First-principles data

| Crystal | Case | Theory | Remark | Result |
|---|---|---|---|---|
| initially bare cubic TaN(100), then modified (N replaced by 3 F: 5.2 per nm²) | recoil ejection of F from the surface, kick along the outward normal to the F atom, which has 2 F-Ta bonds to the surface and is outermost, 0.77 nm² cell at 0 K | r2SCAN molecular dynamics | not checked against measurements | estimated residual outward kinetic energy of F after escape, for a recoil energy of 8.78 eV 2.62 eV |
| Si(110):H (1 H per top Si) after H → F exchange at 7.2 sites/nm² | recoil ejection of F from the surface, F knocked outward at 0° to the surface normal, starting 0.03 Å below the highest atom, 1 F-Si bond to the substrate, 1.25 nm² supercell at 0 K | r2SCAN molecular dynamics | not checked against measurements | estimated residual outward kinetic energy of F after escape, for a recoil energy of 7.181 eV 0.13 eV; estimated residual outward kinetic energy of F after escape, for a recoil energy of 8.224 eV 1.54 eV |
| monolayer MoS2 with 2.9 F per nm² added | recoil ejection of F from the surface, 1.40 nm² slab at 0 K, outermost F launched along the outward normal, 1 bond to substrate Mo | r2SCAN molecular dynamics | not checked against measurements | estimated residual outward kinetic energy of F after escape, for a recoil energy of 5.591 eV 0.21 eV; estimated residual outward kinetic energy of F after escape, for a recoil energy of 7.152 eV 1.91 eV |
| initially bare Al(111), then modified (added F: 1.2 per nm²) | recoil ejection of F from the surface, kick along the outward normal to the F atom, which has 1 F-Al bond to the surface and is outermost, 0.83 nm² cell at 0 K | r2SCAN molecular dynamics | not checked against measurements | estimated residual outward kinetic energy of F after escape, for a recoil energy of 7.667 eV 1.83 eV |